Calculated properties

DFT (LDA) predicts that FePtNi in P3m1, No. 156 (under biaxial strain of +2% in the (0001) plane, other dimensions fixed) has a density of states within about 0.2 eV of the Fermi level of 0.958 states/eV per atom, a mean Fermi velocity of 3.685 10⁵ m/s, a spin polarisation near the Fermi level of -56.87 % and a largest spin moment on one atom of 2.746 μB.
WC gives PtCu2Al in R-3m (on the lattice of NiCu2Al) a density of states within about 0.2 eV of the Fermi level of 0.355 states/eV per atom and a mean Fermi velocity of 6.818 10⁵ m/s.
DFT-PBE gives RhAuRuAl in Pmmm, No. 47 (at 9 GPa) a density of states within about 0.2 eV of the Fermi level of 0.702 states/eV per atom and a mean Fermi velocity of 3.886 10⁵ m/s.
DFT-PBE gives HfAuGa in P-6m2, No. 187 (under biaxial strain of +4.5% in the (0001) plane, other dimensions fixed) a density of states within about 0.2 eV of the Fermi level of 0.495 states/eV per atom, an energy relative to the unstrained cell of 69.71 meV/atom and a mean in-plane stress, positive in tension of 12.07 GPa.
SCAN predicts that ZnAg2Ge in Fm-3m has a density of states within about 0.2 eV of the Fermi level of 0.297 states/eV per atom and a mean Fermi velocity of 9.701 10⁵ m/s.
DFT-PBEsol gives TaNbC2 in P4/mmm (-0.75% biaxial strain in the (110) plane) a density of states within about 0.2 eV of the Fermi level of 0.328 states/eV per atom, a mean Fermi velocity of 8.722 10⁵ m/s, an energy relative to the unstrained cell of 3.679 meV/atom and a mean in-plane stress, positive in tension of -6.655 GPa.
LDA (VWN) gives PdAg2Cu3Sn2 in Pm (+4.5% shear strain between [010] and [001]) a density of states within about 0.2 eV of the Fermi level of 0.302 states/eV per atom.
SCAN gives perovskite-type YRh3B in Pm-3m, No. 221 ((110) plane strained biaxially by +4.5%) a density of states within about 0.2 eV of the Fermi level of 0.692 states/eV per atom.
PBE+D3(BJ) predicts that TiPt2Se6 in P-3m1 (+2.4% uniaxial strain along [1-100], other dimensions held) has a density of states within about 0.2 eV of the Fermi level of 0.285 states/eV per atom, an energy relative to the unstrained cell of 5.347 meV/atom and a uniaxial stress, positive in tension of 3.481 GPa.
DFT (LDA) predicts that ordered CdSe0.2Te0.8 in I4/mmm, No. 139 (at 2 GPa) has a density of states within about 0.2 eV of the Fermi level of 0.424 states/eV per atom.
SCAN gives Ta2Nb2CN3 in P-6m2 (+1.6% biaxial strain in the (0001) plane) (remark: doubtful) a density of states within about 0.2 eV of the Fermi level of 0.373 states/eV per atom.
DFT-PBEsol gives Ta6O in C2/m, No. 12 ((001) plane strained biaxially by -3%) a density of states within about 0.2 eV of the Fermi level of 0.516 states/eV per atom, an energy relative to the unstrained cell of 33.12 meV/atom and a mean in-plane stress, positive in tension of -11.49 GPa.
AM05+SOC gives ThGeSe in I4/mmm, No. 139 (uniaxially strained by +2.4% along [100]) (remark: doubtful) a density of states within about 0.2 eV of the Fermi level of 0.189 states/eV per atom.
DFT-PBE gives Pb2SrIrO6 in Fm-3m a density of states within about 0.2 eV of the Fermi level of 0.603 states/eV per atom.
DFT (LDA) gives HfW4C5 in R-3m (remark: doubtful) a density of states within about 0.2 eV of the Fermi level of 0.415 states/eV per atom.
DFT-PBE gives aluminum antimonide (AlSb) in P-6m2, No. 187 a density of states within about 0.2 eV of the Fermi level of 0.526 states/eV per atom.
DFT-PBE gives ordered Ba0.25Sr0.75Pb in Cm, No. 8 a density of states within about 0.2 eV of the Fermi level of 0.459 states/eV per atom.
RPBE gives hafnium monocarbide (HfC) in P63/mmc, No. 194 a density of states within about 0.2 eV of the Fermi level of 0.087 states/eV per atom.
DFT-PBE gives Ag2Pb in Fm-3m, No. 225 (using the Mg2Pb cell parameters) a density of states within about 0.2 eV of the Fermi level of 0.468 states/eV per atom and a mean Fermi velocity of 8.815 10⁵ m/s.
DFT (LDA) predicts that ThCr2B6 in Immm, No. 71 has a density of states within about 0.2 eV of the Fermi level of 0.367 states/eV per atom.
DFT-PBEsol gives TaNb2N3 in P-6m2 (+3% biaxial strain in the (0001) plane, other dimensions held) a density of states within about 0.2 eV of the Fermi level of 0.118 states/eV per atom, an energy relative to the unstrained cell of 46.44 meV/atom and a mean in-plane stress, positive in tension of 22.00 GPa.
r2SCAN+rVV10 predicts that Ga2BN2Sb in P3m1, No. 156 has a density of states within about 0.2 eV of the Fermi level of 0.132 states/eV per atom.
RPBE gives In2GaNAs2 in P3m1, No. 156 a density of states within about 0.2 eV of the Fermi level of 0.113 states/eV per atom.
DFT-PBEsol predicts that TiMo7 in C2/m, No. 12 has a density of states within about 0.2 eV of the Fermi level of 0.494 states/eV per atom.
DFT (r2SCAN) predicts that CrMnSe2 in P4/mmm, No. 123 has a density of states within about 0.2 eV of the Fermi level of 0.256 states/eV per atom, a mean Fermi velocity of 5.879 10⁵ m/s, a spin polarisation near the Fermi level of 91.23 % and a largest spin moment on one atom of 4.498 μB.
DFT-PBE gives Ir2P in Fm-3m a density of states within about 0.2 eV of the Fermi level of 0.307 states/eV per atom and a mean Fermi velocity of 9.696 10⁵ m/s.
MS2 gives B4N3P in P3m1, No. 156 a density of states within about 0.2 eV of the Fermi level of 0.068 states/eV per atom.
DFT-PBEsol gives a sheet of VMoO5 (+1% uniaxial strain in its plane, at right angles to a shortest lattice vector) a density of states within about 0.2 eV of the Fermi level of 0.223 states/eV per atom, a spin polarisation near the Fermi level of 25.36 %, an energy relative to the unstrained cell of 0.406 meV/atom and a uniaxial stress, positive in tension of 0.551 N/m.
DFT-PBEsol predicts that CsLaTi2S6 in P-6m2, No. 187 (at 1.5 GPa) has a density of states within about 0.2 eV of the Fermi level of 0.285 states/eV per atom.
DFT-PBE predicts that FeNi3B2 in Fmm2, No. 42 has a density of states within about 0.2 eV of the Fermi level of 0.806 states/eV per atom, a spin polarisation near the Fermi level of -28.98 % and a largest spin moment on one atom of 1.882 μB.
vdW-DF-cx gives TaMoSe4 in P-6m2, No. 187 ((0001) plane strained biaxially by -0.75%) a density of states within about 0.2 eV of the Fermi level of 0.437 states/eV per atom.
DFT (LDA) predicts that AuIn2 in Fm-3m, No. 225 has a density of states within about 0.2 eV of the Fermi level of 0.341 states/eV per atom, a shear modulus (Hill average) of 22.92 GPa, a Young's modulus (Hill average) of 62.70 GPa, an elastic constant C11 of 104.0 GPa, an elastic constant C12 of 66.33 GPa and an elastic constant C44 of 26.13 GPa.